[HSE06] zincite (ZnO), V_{Zn}, charge -1, spin 1/2, about Cs symmetry, nucleus: Zn with 4 O at 1.96 to 1.98 Å, 4.82 Å from the atom with the most spin, mean of 2 alike (remark: the isotropic part lacks core polarization): isotropic ⁶⁷Zn hyperfine coupling a = -1.65 MHz, axial ⁶⁷Zn hyperfine coupling b (A∥ = a + 2b) = 0.30 MHz